Calculations on the gas-phase dissociation AlBr3(NCMe)⁺ → AlBr3⁺ + MeCN (NCMe: acetonitrile) with ωB97M-V//ωB97X-D3(BJ) (remark: not checked against measurements) yield a dissociation energy at 0 K of 2.50 eV.
With ωB97M-V//ωB97X-D3(BJ), we obtain for the gas-phase dissociation TiBr2⁺ → TiBr⁺ + Br (remark: not checked against measurements) a dissociation energy at 0 K of 3.08 eV.
Calculations on the gas-phase dissociation Al(OiPr)⁺ → Al⁺ + OiPr with ωB97M-V//ωB97X-D3(BJ) (remark: not checked against measurements) yield a dissociation energy at 0 K of 2.14 eV.
Calculations on the gas-phase dissociation GaCl2(NEt2)⁻ → GaCl(NEt2) + Cl⁻ with ωB97M-V//ωB97X-D3(BJ) (remark: not checked against measurements) yield a dissociation energy at 0 K of 1.95 eV.
With ωB97M-V//ωB97X-D3(BJ), we obtain for the gas-phase dissociation AuMe3⁺ → AuMe2 + CH3⁺ (remark: not checked against measurements) a dissociation energy at 0 K of 3.31 eV.
Calculations on anion dissociation (SiHF3⁻ → SiHF2 + F⁻, gas phase) with ωB97M-V//ωB97X-D3(BJ) (remark: not checked against measurements; the ion is at best metastable) yield a dissociation energy at 0 K of 2.92 eV.
With ωB97M-V//ωB97X-D3(BJ), we obtain for the gas-phase dissociation AsHCl2⁻ → AsCl2⁻ + H (remark: not checked against measurements; a ground state's spin is unsure) a dissociation energy at 0 K of 2.69 eV.
With ωB97M-V//ωB97X-D3(BJ), we obtain for the splitting of TiF(OH)2⁺ in vacuum into neutral TiF(OH) and the OH cation (remark: not checked against measurements) a dissociation energy at 0 K of 10.03 eV.
With ωB97M-V//ωB97X-D3(BJ), we obtain for the reaction WO2H2⁺(g) → WO2H⁺(g) + H(g) (remark: not checked against measurements) a dissociation energy at 0 K of 0.80 eV.
With ωB97M-V//ωB97X-D3(BJ), we obtain for the gas-phase dissociation IrH(CO)3⁺ → Ir(CO)3⁺ + H (remark: not checked against measurements) a dissociation energy at 0 K of 2.60 eV.
With ωB97M-V//ωB97X-D3(BJ), we obtain for the gas-phase dissociation ZrCl2(NMe2)⁻ → ZrCl2⁻ + NMe2 (remark: not checked against measurements) a dissociation energy at 0 K of 3.36 eV.
Calculations on the gas-phase dissociation V(OMe)3⁻ → V(OMe)2 + OCH3⁻ with ωB97M-V//ωB97X-D3(BJ) (remark: not checked against measurements) yield a dissociation energy at 0 K of 2.67 eV.